compound, symmetry, system, method, remark, result
CoCuAl4, No. 156, "Si substitutional on Al (Si_Al) (next to 9 Al and 3 Cu), 1 out of 16", r2SCAN+rVV10, doubtful: it includes the strain energy of another functional's geometry, substitution energy E_sub 0.54 eV
InGa4Al3Sb8, No. 160, "Cd substitutional on Ga (Cd_Ga) (site 4 of 4), 1 out of 16", DFT (LDA), doubtful: it includes the strain energy of another functional's geometry, substitution energy E_sub 0.65 eV
Sc4SiTe3, No. 139, -, GAM, doubtful: it includes the strain energy of another functional's geometry, enthalpy of formation -0.48 eV per atom
RuCo5Cu2, P-6m2, -, WC, doubtful: it includes the strain energy of another functional's geometry, enthalpy of formation 0.15 eV per atom
VMo2, No. 63, "(010) surface plane, 19.5-Å-thick slab", DFT-PBEsol, "doubtful: the k-mesh, or the interpolation on it, may be too coarse", DOS within ~0.2 eV of EF 0.670 states/eV per atom
Ba3EuTi4O10, I4/mmm, -, DFT-PBEsol, -, density 6.144 g/cm³; mean distance to the closest neighbouring atom 2.131 Å; unit cell dimension a 5.560 Å; cell length c 16.01 Å; average bond length from Ba to its 8 closest atoms 2.793 Å; average bond length from Eu to its 8 closest atoms 2.796 Å
RbK2SbBr6, R3, -, DFT-HSE06, -, calculated widest DOS gap near the Fermi level EF 3.907 eV; calculated gap between the highest occupied and lowest unoccupied levels 3.907 eV
AlB2P2As, No. 119, "(100) surface plane, 6.9-Å-thick slab", SCAN, doubtful: it includes the strain energy of another functional's geometry, specific surface energy 1.25 J m-2